DFT results

Crystal	Space group	System	Theory	Remark	Result
(0001) Fe₃As surface	P6₃/mmc	6.3-Å-thick slab	DFT-PBEsol	-	electronic density of states near the Fermi level (within about 0.2 eV) 0.897 states/eV per atom; electron spin polarization in an energy window around E_F -27.50 %; largest on-site spin moment 2.333 μB
(001) ε-Ti₂N surface	P4₂/mnm	4.5-Å-thick slab	DFT-PBEsol	-	electronic density of states near the Fermi level (within about 0.2 eV) 1.059 states/eV per atom
La3RhSe2	I4/mmm	(110) surface, 12.1 Å film	BEEF-vdW	-	electronic density of states near the Fermi level (within about 0.2 eV) 0.771 states/eV per atom
ZrTaSi	-	(001) thin film, thickness: approx. 7 Å, indexing: ordered cell, substitution: Ti for outermost Zr	DFT (LDA)	-	electronic density of states near the Fermi level (within about 0.2 eV) 0.752 states/eV per atom
(110) TaCu₂Zn₃ surface	P4/mmm	6.0-Å-thick slab	DFT-PBEsol	-	electronic density of states near the Fermi level (within about 0.2 eV) 0.572 states/eV per atom
CaYO₄	Cm	-	DFT (LDA)	-	electronic density of states near the Fermi level (within about 0.2 eV) 0.900 states/eV per atom
Nb5Se4	I4/m	(001) surface, 5.1 Å film	DFT-HSE06	doubtful	electronic density of states near the Fermi level (within about 0.2 eV) 0.414 states/eV per atom
Sc3GeS2	-	(001) film, about 11 Å thick ({110} on the underlying cubic axes), with Al for the outermost Sc	DFT (LDA)	-	electronic density of states near the Fermi level (within about 0.2 eV) 0.426 states/eV per atom
Mn₂Bi₃	-	(0001) thin film, film thickness ~9 Å	DFT-HSE06	-	electronic density of states near the Fermi level (within about 0.2 eV) 0.458 states/eV per atom; electron spin polarization in an energy window around E_F 2.41 %; largest on-site spin moment 4.437 μB
TaWMo	I4mm	-	DFT-r2SCAN	-	electronic density of states near the Fermi level (within about 0.2 eV) 0.379 states/eV per atom; average Fermi velocity 7.996 10⁵ m/s
(111) RhIn₂ surface	Fm3̄m	10.9-Å-thick slab	optB88-vdW	doubtful	electronic density of states near the Fermi level (within about 0.2 eV) 0.518 states/eV per atom
(001) SrPt₄Ga₂ surface	P4₂/mnm	4.0-Å-thick slab	optB88-vdW	-	electronic density of states near the Fermi level (within about 0.2 eV) 0.567 states/eV per atom
Nb8Mn	I4/mmm	(100) surface, 14.5 Å film	optPBE-vdW	-	electronic density of states near the Fermi level (within about 0.2 eV) 1.074 states/eV per atom
RuPt5Pd4	P4/mmm	(110) surface, 7.7 Å film	HSE12s	doubtful	electronic density of states near the Fermi level (within about 0.2 eV) 0.909 states/eV per atom
V₂CrS₆	C2/m	2D form, 1 ML	r²SCAN+D3(BJ)	-	electronic density of states near the Fermi level (within about 0.2 eV) 0.440 states/eV per atom; electron spin polarization in an energy window around E_F 85.52 %; largest on-site spin moment 2.595 μB
MgSc₃Zn	-	(010) thin film, thickness ≈ 10 Å, indexed as {001} in the underlying tetragonal cell	DFT-HSE06	-	electronic density of states near the Fermi level (within about 0.2 eV) 0.805 states/eV per atom
MnPt2Al	P4/mmm	(110) surface, 4.0 Å film	DFT-r2SCAN	not the ground state	electronic density of states near the Fermi level (within about 0.2 eV) 0.354 states/eV per atom; largest on-site spin moment 4.433 μB
(110) CaMgLa₂ surface	P4mm	7.8-Å-thick slab	r²SCAN+SOC	doubtful	electronic density of states near the Fermi level (within about 0.2 eV) 1.338 states/eV per atom
TaIr	I4₁/amd	-	mBEEF	-	electronic density of states near the Fermi level (within about 0.2 eV) 0.532 states/eV per atom; average Fermi velocity 4.987 10⁵ m/s
(110) Ti₂WRu surface	P4/mmm	6.5-Å-thick slab	DFT-PBEsol	-	electronic density of states near the Fermi level (within about 0.2 eV) 1.440 states/eV per atom
(010) IrRh surface	Pmmn	11.4-Å-thick slab	DFT-HSE06	-	electronic density of states near the Fermi level (within about 0.2 eV) 0.842 states/eV per atom
(010) Hf₂ZrCoCu₂Al₃ surface	Amm2	5.6-Å-thick slab	DFT-HSE06	-	electronic density of states near the Fermi level (within about 0.2 eV) 0.459 states/eV per atom
CoSeBr	Pmmn	2D form, N = 2 layers	DFT-r2SCAN	-	electronic density of states near the Fermi level (within about 0.2 eV) 0.224 states/eV per atom; largest on-site spin moment 0.200 μB
(112̄0) PtB surface	P3̄m1	7.7-Å-thick slab	HISS+SOC	-	electronic density of states near the Fermi level (within about 0.2 eV) 0.186 states/eV per atom
(100) SrPt₂InSb surface	P2₁/m	9.4-Å-thick slab	DFT-r2SCAN	-	electronic density of states near the Fermi level (within about 0.2 eV) 0.447 states/eV per atom
ordered Ba₀.₇₅Sr₀.₂₅	-	(001) thin film, ≈14-Å-thick layer, film plane {110} in the underlying cubic frame, outermost Ba exchanged for Ca	DFT-PBEsol	-	electronic density of states near the Fermi level (within about 0.2 eV) 1.217 states/eV per atom
(101̄0) Hf₃Zr₃GaSb₂ surface	P6̄2m	13.0-Å-thick slab	DFT-HSE06	-	electronic density of states near the Fermi level (within about 0.2 eV) 0.670 states/eV per atom
(100) Ni₄Cu₃Zn surface	I4/mmm	7.9-Å-thick slab	r²SCAN+rVV10	doubtful	electronic density of states near the Fermi level (within about 0.2 eV) 1.366 states/eV per atom
Ga6Sn	P4/nbm	(101) surface, 4.7 Å film	DFT-PBEsol	doubtful	electronic density of states near the Fermi level (within about 0.2 eV) 0.316 states/eV per atom
Sc₅SiSe₄	-	(100) thin film, ≈9-Å-thick layer, film plane {310} in the underlying cubic frame, outermost Se exchanged for Te	DFT (LDA)	-	electronic density of states near the Fermi level (within about 0.2 eV) 0.502 states/eV per atom
MnPt7Ge2	I4/mmm	(100) surface, 7.9 Å film	DFT-PBEsol	-	electronic density of states near the Fermi level (within about 0.2 eV) 0.557 states/eV per atom; electron spin polarization in an energy window around E_F 14.63 %; largest on-site spin moment 3.830 μB
(100) La₄HfAs₅ surface	I4	18.8-Å-thick slab	optB88-vdW	doubtful	electronic density of states near the Fermi level (within about 0.2 eV) 0.307 states/eV per atom